{"compound": "amorphous SiO2 with 4.1 OH per nm²", "system": "reaction O-H* + Ru(tmm)(CO)3 → O-Ru(CO)3(tmm·H)* (Ru(tmm)(CO)3 = tricarbonyl(trimethylenemethane)ruthenium) at a full inhibitor layer of trimethoxy(phenyl)silane (bound by SiPh(OMe)3 + H* → SiC8H11O2* + CH4O; 2.1 per nm²), 1.45 nm² cell", "method": "rev-vdW-DF2//r²SCAN+rVV10", "remark": "not checked against measurements; one patch of a glass that a learned potential made; the slab has a lower form", "transition-state energy (relative to the separated reactants) [eV]": 1.27, "activation barrier (from the adsorbed state) [eV]": 1.85, "shift of the transition-state energy by the inhibitor (inhibited less uninhibited surface, each at its best site) [eV]": 1.03, "reaction energy (from the separated reactants to the adsorbed products) [eV]": 0.29}
{"compound": "amorphous Si3N4 with 4.3 NH2 and 4.3 NH per nm²", "system": "reaction [C5H7O2]* + Mo(PhEt)2 → [C5H7O2]Mo(PhEt)* + PhEt (Mo(PhEt)2 = bis(ethylbenzene)molybdenum) at a full inhibitor layer of acetylacetone (enol) (bound by Hacac + NH2* → C5H7O2* + NH3; 3.4 per nm²), 1.16 nm² cell", "method": "rev-vdW-DF2//r²SCAN+rVV10", "remark": "not checked against measurements; from a constrained structure, not a true saddle; its edge-sharing tetrahedra may be unusually reactive; one patch of a glass that a learned potential made; the products lie above the transition state; the slab has a lower form", "transition-state energy (relative to the separated reactants) [eV]": 1.06}
{"compound": "pristine Ru(0001)", "system": "reaction [C2H2N3]H* + Ru(EtCp)2 → [C2H2N3]Ru(EtCp)* + EtCpH (Ru(EtCp)2 = bis(ethylcyclopentadienyl)ruthenium) at a full inhibitor layer of 1,2,4-triazole (bound by triazole → C2H3N3*; 3.8 per nm²), 1.57 nm² cell", "method": "optB88-vdW//r²SCAN+rVV10", "remark": "not checked against measurements", "transition-state energy (relative to the separated reactants) [eV]": 1.46, "activation barrier (from the adsorbed state) [eV]": 2.42, "reaction energy (from the separated reactants to the adsorbed products) [eV]": 1.21, "reaction energy (from the separated reactants to the separated products) [eV]": 2.64}